Calculated properties

1. TiKCsO3 in C2/c, #15: r²SCAN formation energy from the elements -2.6 eV/atom
2. 6H-perovskite MgBa3Sb2O9: r²SCAN formation energy from the elements -2.5 eV/atom